antiperovskite Mg3SbN | diffusion Monte Carlo on cohesion (with LDA's fixed nodes, against r2SCAN) | correction by diffusion Monte Carlo to the cohesive energy -0.13 eV per atom
Ni2MoS5 in #12 | r2SCAN+rVV10 | formation energy -0.5 eV/atom
MnScTiO5 in P-1 | r2SCAN+U | formation energy -3.1 eV/atom
Al2MoSe4 in #12 | r2SCAN+rVV10 | density 4.91 g/cm³ | energy above competing phases 214 meV/atom | cohesive energy 4.13 eV/atom | states at Fermi level 0.20 per eV per atom
Ba3Nb2Mo2O12 in #43 | r2SCAN meta-GGA | lead of parallel spins over the best other order -49 meV per magnetic atom
Mo2Si in #140, (101) slab | r2SCAN meta-GGA | work function 4.3 eV
BNO4 in #9 | HSE06 hybrid DFT | computed least direct gap 3.74 eV
TaVO4 in I41md | r2SCAN+U | largest atomic moment 1.54 μB | magnetisation 0.35 T | lead of parallel spins over the best other order 6.3 meV per magnetic atom
TiTa2O7 in #14, without spin polarization | r2SCAN+rVV10 | computed least direct gap 2.57 eV
Ba3SrY2Sb2O12 in #146 | HSE06 hybrid DFT | magnetic moment 0.0 μB/atom
Zn2RhIr3S8 in #215, (111) slab | r2SCAN meta-GGA (remark: may be polar) | surface energy 1.2 J/m2
PtB in #194 | r2SCAN meta-GGA | magnetic moment 0.0 μB/atom
EuTiCr3As5 in P3m1 | r2SCAN meta-GGA | formation energy -0.7 eV/atom
SrLaFe4Si4 in #123, double counting: fixed, bands: pbesol, kelvin: 600 | PBEsol+DMFT at 600 K with a fixed double counting | magnetic ions' share of the states at the poorer edge of the gap by DMFT, taken as 0 if there is no gap or a wide band sets it 0.00 %
Zr4TaN4 in I4/m | r2SCAN meta-GGA | volume 13 Å³/atom
Cs2Se in #62 | r2SCAN meta-GGA | formation energy -1.3 eV/atom
rutile VO2 | r2SCAN meta-GGA | shear modulus 120 GPa | Young's modulus 310 GPa
NdMn2Si2 in I4/mmm, (104) surface | r2SCAN meta-GGA | surface energy 1.4 J/m2
Ti3VMn2C in #123 | r2SCAN meta-GGA (remark: the magnetic order is undecided) | largest atomic moment 2.74 μB | magnetisation 0.09 T | size of the spin polarisation at Fermi level 9 %
Fe4Al5 in #139 | r2SCAN meta-GGA (remark: not an altermagnet) | spin polarisation of a current along its best direction 0.00 % | largest altermagnetic splitting 0.00 eV | mean altermagnetic splitting 0.000 eV
Li8Au in #139, (310) slab | r2SCAN meta-GGA | surface energy 0.5 J/m2
Nb4Mn2Ge in #65 | r2SCAN meta-GGA | density 8.19 g/cm³ | energy above competing phases 17 meV/atom | cohesive energy 5.37 eV/atom | states at Fermi level 0.66 per eV per atom
CuGeC in #143 | r2SCAN meta-GGA | volume 15 Å³/atom
PbCu2O2 in #15 | r2SCAN meta-GGA | magnetic moment 0.0 μB/atom